Computed values

- C₂Ta₂Ti (Immm): WC DOS within ~0.2 eV of EF 0.490 states/eV per atom
- Hf₂PdW (P4/mmm), uniaxial [110] strain of +1.5%: rev-vdW-DF2 DOS within ~0.2 eV of EF 0.681 states/eV per atom, average Fermi velocity 4.434 10⁵ m/s, E(ε) − E(0) 2.432 meV/atom, applied uniaxial stress (σ > 0 for tension) 2.780 GPa
- AgMoPt₂ (P4/mmm): DFT (LDA) DOS within ~0.2 eV of EF 0.533 states/eV per atom, average Fermi velocity 5.334 10⁵ m/s
- AlIn₂P₃ (P3̄m1), biaxially strained by -2% in the (0001) plane: DFT (LDA) DOS within ~0.2 eV of EF 0.502 states/eV per atom